First-principles data

AM05 gives Mo<sub>5</sub>Nb<sub>2</sub> [No. 166] a density of states within about 0.2 eV of the Fermi level of 0.503 states/eV per atom.